Crystal	Symmetry	System	observed	Method	Result
CaIrB	P42/mmc	-	-	DFT-PBEsol	enthalpy of formation 0.06 eV per atom
germanium monosulfide	Pmc21	-	GeS (alpha-SnS type, Pnma): bulk modulus 40.7 GPa	r²SCAN+rVV10	incompressibility 34 GPa
Cu3SbS3	P213	-	-	r²SCAN+rVV10	net magnetic moment μ 0.00 Bohr magnetons per atom
Ra2Ba2O(O2)3	P2/m	-	-	r²SCAN+rVV10	incompressibility 75 GPa
TlGa5O8F2	C2/m	-	-	rev-vdW-DF2	enthalpy of formation -1.83 eV per atom
Sr3CuSbTe2	P63/mmc	-	-	r²SCAN+rVV10	calculated smallest direct band-gap energy E_g,dir 1.37 eV
brannerite-type zinc metavanadate(001) surface	-	-	-	r²SCAN+U+rVV10	surface energy 0.88 J m⁻²
Mg3Be6Ga8Al2N16	P-3m1	-	-	a search for surface states (r²SCAN)	calculated total in-gap energy width of surface states 0.32 eV; calculated extent of occupied surface states into the band gap 0.00 eV; calculated intrusion of empty surface bands into the bulk gap 0.32 eV
Ba12MoZnSn3P11	P1	-	-	r²SCAN+rVV10	net magnetic moment μ 0.00 Bohr magnetons per atom
CaTl2Sb2	R-3m	-	-	DFT-r2SCAN	net magnetic moment μ 0.00 Bohr magnetons per atom
SrBi2O4	P42/mbc	-	-	DFT-HSE06	calculated bandgap energy 3.68 eV
Ni6OsPt8Zn	I4/mmm	-	-	DFT-r2SCAN	net magnetic moment μ 0.44 Bohr magnetons per atom
InAlSb2	P-4m2	-	-	r²SCANh	enthalpy of formation -0.29 eV per atom
Ba2BeAlO3N	C2/m	(100) surface	-	band alignment in G0W0 (on r²SCAN's bands)	E_vac − E_VBM (G0W0, lowest-energy surface) 2.40 eV; electron affinity χ at the G_0W_0 level -1.74 eV
AlF3	P4/nmm	-	-	DFT-r2SCAN	net magnetic moment μ 0.00 Bohr magnetons per atom
Cs2Te2	Cmmm	-	-	r²SCAN+rVV10	incompressibility 15 GPa
Mg3Ni4ScTi8O24	R-3	-	-	DFT-r2SCAN	net magnetic moment μ 0.17 Bohr magnetons per atom
Ta13InS2	P4/mmm	-	-	DFT-r2SCAN	mass density 14.12 g/cm³; E_hull (compound itself excluded from the hull) 51 meV atom⁻¹; cohesive energy of the solid 7.21 eV per atom; DOS(E_F) 0.91 per eV per atom
Ti3SnO8	P2	-	-	DFT-HSE06	calculated bandgap energy 4.04 eV
NaAl2TaN4	P-3m1	-	-	r²SCAN+rVV10	mass density 5.75 g/cm³; E_hull (compound itself excluded from the hull) 122 meV atom⁻¹; cohesive energy of the solid 5.82 eV per atom
K6Ba4Mo6O25	P-3	-	-	a learned potential, on a structure that the potential relaxed and DFT didn't	mean atomic volume of the structure optimised with a machine-learned potential and not with DFT 19.31 Å³/atom; ΔE_f with both energy and relaxation from an ML potential instead of DFT -2.394 eV per atom; ML-potential decomposition energy (negative if stable, structure relaxed by the potential and not by DFT) 99 meV atom⁻¹
CaRe9Ru50	P-62m	-	-	DFT-r2SCAN	net magnetic moment μ 0.00 Bohr magnetons per atom
Ra2OsO6	Pnnm	-	-	DFT-r2SCAN	incompressibility 74 GPa
Nd8V7SiO32	Pmm2	-	-	DFT-r2SCAN	enthalpy of formation -3.21 eV per atom
NaNdCoSi	P4/nmm	-	-	r²SCAN+rVV10	mass density 4.35 g/cm³; E_hull (compound itself excluded from the hull) 34 meV atom⁻¹; DOS(E_F) 0.33 per eV per atom
Ba2Pa2O7(110) surface	Fd-3m	-	-	DFT-r2SCAN	valence band maximum below the vacuum level 3.75 eV
Ti3SeS	P4/nmm	(001) surface	-	r²SCAN+D4	surface energy 0.17 J m⁻²
silver metaphosphate(101) surface	P21/c	-	-	DFT-r2SCAN	valence band maximum below the vacuum level 6.20 eV
lutetium borate	Pnma	-	-	DFT-r2SCAN	net magnetic moment μ 0.00 Bohr magnetons per atom
LiBaAgTe2	I-4m2	-	-	r²SCANh	calculated bandgap energy 1.67 eV
HgZnSi2As4	I-4	-	-	r²SCAN+rVV10	calculated bandgap energy 1.11 eV
In4HfSe2S6	R3m	-	-	r²SCAN+rVV10	shear modulus G 23 GPa; Young's modulus E 60 GPa